Computed values

1. BAl4PSb4 (space group R3m): r2SCAN mean atomic volume 25.3 Å³/atom
2. NaAg2AlF6 (space group Fm-3m): PET-MAD-S 1.6 (machine-learned potential) mean atomic volume 12.3 Å³/atom